DFT results

formula; space group; theory; field gradient Vzz (Cr) [×10²¹ V/m²]; field gradient's asymmetry (Cr); quadrupole coupling size (Cr) [MHz]; highest NQR line (Cr) [MHz]; field gradient Vzz (Ta) [×10²¹ V/m²]; field gradient's asymmetry (Ta)
CrTa2S6; C2/m; r2SCAN+rVV10; 8.60; 0.05; 31.2; 15.6; -13.9; 0.59